Calculated properties

- Fe3Pt2 in I4/mmm, (101) surface, 7.9 Å film: WC mean density of states in a window of roughly ±0.2 eV centred on E_F 0.947 states/eV per atom, spin polarization around the Fermi energy -63.27 %, largest on-site spin moment 3.142 Bohr magnetons
- orthorhombic Au2BrI in Cmme, No. 67, neutral I-on-Br antisite, supercell size: 32 atoms, reference: pure elements: PET-OMat-S (machine-learned potential) (remark: doubtful: it includes the strain energy of another functional's geometry) defect formation enthalpy ΔH_f 0.21 eV
- tetragonal HfW3N2 in P4mm, No. 99, F substitutional on N (next to 4 Hf and 2 W), 1 out of 8: DFT (r2SCAN) mean density of states in a window of roughly ±0.4 eV centred on E_F 0.371 states/eV per atom
- monoclinic RuFeTe4 in P2/m, No. 10, neutral Ru vacancy, 24 atoms per supercell: hybrid DFT (HSE06) (remark: doubtful) total spin moment m_s of the cell 0.250 Bohr magnetons, largest on-site spin moment 0.104 Bohr magnetons
- tetragonal Rb3Mn2Br7 in I4/mmm, No. 139, neutral Rb vacancy (12-fold site), 24 atoms per supercell: DFT (PBEsol) (remark: not the ground state) total spin moment m_s of the cell 19 Bohr magnetons, largest on-site spin moment 4.305 Bohr magnetons
- monoclinic Ta3Nb5Co8 in Cm, No. 8: DFT (r2SCAN) mean interatomic distance between tantalum and its 7 nearest neighbouring atoms 2.571 Å, mean interatomic distance between niobium and its 7 nearest neighbouring atoms 2.573 Å
- tetragonal HfZr4C4N(001) in I4/mmm, No. 139, slab thickness = 11.6 Å: hybrid DFT (HSE06) calculated E_gap 0.00 eV
- tetragonal HfRh6Ga in P4/mmm, No. 123: hybrid DFT (HSE06) mean density of states in a window of roughly ±0.4 eV centred on E_F 0.514 states/eV per atom
- monoclinic In5Al2As4Sb3 in Cm, No. 8, neutral Al vacancy (next to 3 As and 1 Sb), 28 atoms per supercell: DFT (r2SCAN) mean radial shift ⟨Δr⟩ of the defect's first neighbours (negative if inward) -0.269 Å, maximum change in position of a host atom 0.665 Å
- trigonal TeAsCl in P3m1, No. 156, two-dimensional structure, 1L nanosheet: PET-MAD-S 1.6+D3(BJ) (machine-learned potential) heat of formation -0.28 eV per atom
- tetragonal La5Au(110) in P4/mmm, No. 123, slab thickness = 7.9 Å: DFT (PBEsol) mean density of states in a window of roughly ±0.2 eV centred on E_F 1.236 states/eV per atom
- orthorhombic Ge5Si2 in Imm2, No. 44: TASK calculated widest band gap in the vicinity of the Fermi level 1.103 eV, calculated E_LUMO − E_HOMO 1.103 eV
- tetragonal Ag2MnGeS4 in I-4, No. 82, As substitutional on S, 1 out of 16: r2SCAN+rVV10 substitutional energy 1.82 eV
- orthorhombic CaPtAs in Pmc2_1, No. 26, Sc substitutional on Ca (next to 4 As and 6 Pt), 1 out of 8: DFT (r2SCAN) calculated E_LUMO − E_HOMO 0.000 eV
- cubic YScZnIn in F-43m, No. 216, neutral Y-on-Zn antisite, 32 atoms per supercell: hybrid DFT (HSE06) mean density of states in a window of roughly ±0.4 eV centred on E_F 0.686 states/eV per atom
- CsSnF2Br in Cm, (010) surface, 10.7 Å film: DFT-LDA (remark: doubtful: it includes the strain energy of another functional's geometry) specific surface energy 0.16 J/m²
- orthorhombic In3B2PAs4(100) in Imm2, No. 44, slab thickness = 7.6 Å: hybrid DFT (HSE06) (remark: doubtful: it includes the strain energy of another functional's geometry) specific surface energy 0.39 J/m²
- SrLa2Cu6, (10-10) film, about 13 Å thick ({11-20} on the underlying hexagonal axes): vdW-DF2 mean density of states in a window of roughly ±0.2 eV centred on E_F 0.778 states/eV per atom
- enargite-type Cu3SbS4, Si substitutional on S (site 3 of 3), 1 out of 16: hybrid DFT (HSE06) (remark: doubtful: it includes the strain energy of another functional's geometry) substitutional energy 2.76 eV
- hexagonal yttrium indium oxide in P6_3cm, No. 185, Si substitutional on In, 1 out of 6: MACE-MPA-0 (machine-learned potential) substitutional energy -2.28 eV
- hexagonal FeZn2Al6 in P-62m, No. 189, neutral Zn-on-Al antisite (13-fold site), 27 atoms per supercell: DFT (r2SCAN) mean density of states in a window of roughly ±0.4 eV centred on E_F 0.390 states/eV per atom
- GaVO4 in Cmcm: DFT (r2SCAN) volume 11.5 Å3/atom
- iron(II) fluoride, slab cut parallel to the (001) plane, thickness ~10 Å, H replacing the outermost F atoms: hybrid DFT (HSE06) largest on-site spin moment 3.678 Bohr magnetons
- Sr2GeO4 in P21/c, Si substituting for O (site 3 of 4), 1 in 16: r2SCAN+D3(BJ) (remark: doubtful: it includes the strain energy of another functional's geometry) substitutional energy 7.55 eV
- hexagonal ScAgSn(11-20) in P-6m2, No. 187, slab thickness = 4.7 Å: DFT (r2SCAN) absorbed-to-incident intensity ratio I_abs/I_0 at 589 nm (free-standing film) 13.53 %, absorbed-to-incident intensity ratio I_abs/I_0 at 193 nm (free-standing film) 5.138 %
- rhombohedral Ti2NAs in R3m, No. 160, neutral Ti vacancy (site 1 of 2), 28 atoms per supercell: DFT (PBEsol) mean density of states in a window of roughly ±0.4 eV centred on E_F 0.466 states/eV per atom
- Hg2Zn3S4Se in Cm: hybrid DFT (HSE06) calculated widest band gap in the vicinity of the Fermi level 1.637 eV, calculated E_LUMO − E_HOMO 1.637 eV
- orthorhombic YSc2N3(100) in Cmcm, No. 63, slab thickness = 5.7 Å: hybrid DFT (HSE06) specific surface energy 1.61 J/m²
- monoclinic TiAl5(010) in C2/m, No. 12, slab thickness = 4.3 Å: DFT (PBEsol) vacuum work function 4.17 eV
- orthorhombic GeSi4O10 in F222, No. 22, neutral Si vacancy, 30 atoms per supercell: hybrid DFT (HSE06) calculated widest band gap in the vicinity of the Fermi level 5.761 eV, calculated E_LUMO − E_HOMO 5.761 eV
- cubic Ba2P(001) in Fd-3m, No. 227, slab thickness = 16.4 Å: WC (remark: doubtful: it includes the strain energy of another functional's geometry) specific surface energy 0.46 J/m²
- ilmenite magnesium metastannate: hybrid DFT (HSE06) heat of formation -2.18 eV per atom